First-principles data

formula  symmetry  case  theory  remark  result  lab value
tetragonal BaTiO$_3$  -  rhodium substitutional on titanium (Rh$_{\mathrm{Ti}}$)  DD-RSH-CAM  the perfect host is probably unstable at 0 K; less sure for a partly filled d or f shell; a charge may not be stable  ε(0/+) − E$_v$ 1.35 eV; E$_c$ − ε(0/+) 3.00 eV; ε(-/0) − E$_v$ 1.38 eV; E$_c$ − ε(-/0) 2.97 eV  -
cristobalite-like GeSe$_2$  I$\bar{4}$2d  carbon substitutional on germanium (C$_{\mathrm{Ge}}$)  r2SCAN+rVV10 with HSE06 band edges  the carriers may be the host's own  ε(2-/0) − E$_v$ 2.03 eV; E$_c$ − ε(2-/0) 0.35 eV  -
alpha-Al$_2$O$_3$  R$\bar{3}$c  fluorine substitutional on oxygen next to a vacancy on the aluminum sublattice (F$_{\mathrm{O}}$–V$_{\mathrm{Al}}$), most favourable atomic arrangement for each defect charge  HSEsol  its two charges lie on unlike sites or axes; not checked against measurements  ε(2-/-) − E$_v$ 1.70 eV; d(E$_T$ − E$_V$)/dp, -1/-2 level 4 meV/GPa; pressure derivative of the (-1/-2) level depth below the conduction-band minimum 45 meV/GPa  -
ordered Hf$_{0.5}$Zr$_{0.5}$O$_2$  Pc  aluminum substitutional on hafnium next to a fluorine substitutional on oxygen (Al$_{\mathrm{Hf}}$–F$_{\mathrm{O}}$), atomically ordered alloy, global-minimum geometry for each charge state q  DD-r2SCAN  not checked against measurements  ε(-/0) − E$_v$ 5.85 eV; d(E$_T$ − E$_V$)/dp, 0/-1 level 19 meV/GPa; pressure derivative of the (0/-1) level depth below the conduction-band minimum -6 meV/GPa  -
a-In-Ga-Zn-O (In:Ga:Zn = 1:1:2) containing an O_i defect  -  peroxide dumbbell when relaxed at charge 0, O–Ga 1.97/2.05 Å at one end, O–Ga 1.92 Å and O–Zn 1.95 Å at the other  DFT-r2SCAN  a learned potential made the glass; not checked against measurements, and a related check on crystals missed; one site in one model; includes a lasting rearrangement of the glass  ε(2-/0) − E$_v$ 0.73 eV  -
3C-SiC  F-43m  Sc on Si's site  r2SCAN with HSE06 band edges + a polaron self-interaction correction  less sure for a partly filled d or f shell; this method missed its lab check  ε(-/0) − E$_v$ 0.69 eV; E$_c$ − ε(-/0) 1.54 eV  SiC (6H, P63mc): defect level above the valence band 0.55 eV (for Sc, acceptor, thermal ionisation energy, one of two values, Hall or admittance spectroscopy); SiC (phase not stated): defect level above the valence band 0.5 eV (for Sc, acceptor, thermal activation energy at low concentration)
MgO  Fm-3m  Sn on Mg's site  DFT-HSE06  the host's gap may be too narrow  ε(0/2+) − E$_v$ 4.47 eV; E$_c$ − ε(0/2+) 2.07 eV  -
wurtzite ZnO  P6$_3$mc  hydrogen interstitial (H$_{\mathrm{i}}$)  DD-RSH-CAM + a hydrogenic model with r2SCAN's band mass  the host's gap may be too wide; this method missed its lab check  ε(0/+) − E$_v$ 3.91 eV; E$_c$ − ε(0/+) 0.03 eV  ZnO (P63mc): defect level below the conduction band 53 meV, or 0.053 eV (for H, donor, bond-centred interstitial), defect level below the conduction band 46 meV (for H, donor, interstitial)
2H-WSe$_2$  -  silver substitutional on tungsten (Ag$_{\mathrm{W}}$)  G₀W₀@r2SCAN + r2SCAN+rVV10 relaxation energies  less sure for a partly filled d or f shell; a lower state may be missing; not converged with the cell's size; not checked against measurements  ε(-/0) − E$_v$ 0.73 eV; ε(2-/-) − E$_v$ 1.13 eV  -
monoclinic HfO$_2$  -  zirconium substitutional on hafnium next to a vacancy on the oxygen sublattice (Zr$_{\mathrm{Hf}}$–V$_{\mathrm{O}}$), O site surrounded by 4 Hf atoms averaging 2.20 Å away, m$_{tot}$(q = +1) = 1 μB, m$_{tot}$(q = 0) = 0 μB, q = +1 not in its ground-state configuration  HISS  this method missed its lab check  ε(0/+) − E$_v$ 4.29 eV; E$_c$ − ε(0/+) 2.29 eV  -
cubic SrTiO$_3$  Pm$\bar{3}$m  arsenic substitutional on oxygen (As$_{\mathrm{O}}$)  DD-RSH-CAM  an unsure finite-size correction; this method missed its lab check  ε(3+/5+) − E$_v$ 2.74 eV; E$_c$ − ε(3+/5+) 1.53 eV  -
α-SnO  P4/nmm  F on O's site  HSE06 + a hydrogenic model with r2SCAN's band mass  an unsure finite-size correction; this method missed its lab check  ε(0/+) − E$_v$ 0.33 eV; E$_c$ − ε(0/+) 0.01 eV  -
ZrO2  Pca21  Cu on Zr's site  G₀W₀@r2SCAN + r2SCAN relaxation energies  less sure for a partly filled d or f shell; the host's gap may be too narrow; not converged with the cell's size; not checked against measurements  ε(3-/2-) − E$_v$ 4.19 eV  -
beta-Si$_3$N$_4$  P6$_3$/m  tantalum interstitial (Ta$_{\mathrm{i}}$)  r2SCAN with HSE06 band edges  a lower state may be missing; spin-orbit coupling matters here, and is left out; less sure for a partly filled d or f shell; an unsure finite-size correction; the host's gap may be too narrow  ε(2+/3+) − E$_v$ 0.72 eV; E$_c$ − ε(2+/3+) 5.04 eV  -
fluorite CaF$_2$  -  arsenic interstitial (As$_{\mathrm{i}}$)  G₀W₀@r2SCAN + r2SCAN relaxation energies  a lower state may be missing; the host's gap may be too narrow; not converged with the cell's size; not checked against measurements  ε(+/2+) − E$_v$ 6.15 eV  -
InGaZnO$_4$  P2/m  lithium substitutional on zinc next to a tungsten substitutional on indium (Li$_{\mathrm{Zn}}$–W$_{\mathrm{In}}$), no cation disorder, lowest-energy defect geometry at each charge  DFT-r2SCAN  one charge would lose its carrier to a band; not checked against measurements  ε(0/+) − E$_v$ 2.14 eV; d(E$_T$ − E$_V$)/dp, +1/0 level -15 meV/GPa; pressure derivative of the (+1/0) level depth below the conduction-band minimum 35 meV/GPa  -
wurtzite AlN  -  gold interstitial (Au$_{\mathrm{i}}$)  r2SCAN with HSE06 band edges  a lower state may be missing; spin-orbit coupling matters here, and is left out; less sure for a partly filled d or f shell; an unsure finite-size correction; the host's gap may be too narrow  ε(+/2+) − E$_v$ 0.45 eV; E$_c$ − ε(+/2+) 5.15 eV  -
single In atom inserted into an amorphous SiN:H network with 20 at.% H  -  averaged over the lowest-energy site in each cell  PBEsol on r2SCAN geometries  not checked against measurements; the glass is a bond-switching model; the guest binds to a flaw of the glass in some cells  ε(+/3+) − E$_v$ 0.14 eV; ε(0/+) − E$_v$ 2.46 eV  -
3R-MoS$_2$  R3m  aluminum substitutional on molybdenum (Al$_{\mathrm{Mo}}$)  r2SCAN+rVV10 with HSE06 band edges  the carriers may be the host's own; this method missed its lab check  ε(-/0) − E$_v$ 0.38 eV; E$_c$ − ε(-/0) 1.05 eV; ε(2-/-) − E$_v$ 0.86 eV; E$_c$ − ε(2-/-) 0.57 eV  -
wurtzite CdSe  P63mc  Si on Se's site  r2SCAN+rVV10 with HSE06 band edges  spin-orbit coupling matters here, and is left out; a charge may not be stable; an unsure finite-size correction  ε(3+/4+) − E$_v$ 0.21 eV; E$_c$ − ε(3+/4+) 1.38 eV  -
α-Ge  -  substitutional copper (Cu$_{\mathrm{Ge}}$), spin magnetic moments of 1 and 2 μB in charge states 0 and -1, respectively  HISS  the spin is unsure; this method missed its lab check  ε(-/0) − E$_v$ 0.15 eV; E$_c$ − ε(-/0) 0.91 eV  Ge (Fd-3m): defect level above the valence band 0.53 eV (for Cu, acceptor, deep level), defect level below the conduction band 0.26 eV (for Cu, acceptor)
cubic ZnTe  -  titanium interstitial (Ti$_{\mathrm{i}}$)  DD-RSH-CAM  a lower state may be missing; spin-orbit coupling matters here, and is left out; less sure for a partly filled d or f shell; this method missed its lab check  ε(+/2+) − E$_v$ 1.28 eV; E$_c$ − ε(+/2+) 1.52 eV  -
bromine atom replacing tellurium in a free-standing 2H-MoTe$_2$ monolayer  -  -  dielectric-dependent range-separated hybrid r2SCAN  such values missed their lab check  ε(0/+) − E$_v$ 1.11 eV; E$_c$ − ε(0/+) 0.79 eV; position of the +1/0 defect transition level relative to E$_{vac}$ -4.29 eV; ε(-/0) − E$_v$ 1.66 eV; E$_c$ − ε(-/0) 0.24 eV; position of the 0/-1 defect transition level relative to E$_{vac}$ -3.74 eV  -
C-type Sc$_2$O$_3$  -  hydrogen interstitial (H$_{\mathrm{i}}$), most favourable atomic arrangement for each defect charge  DFT-HSE06  not checked against measurements  ε(-/+) − E$_v$ 3.79 eV; d(E$_T$ − E$_V$)/dp, +1/-1 level 4 meV/GPa; pressure derivative of the (+1/-1) level depth below the conduction-band minimum 5 meV/GPa  -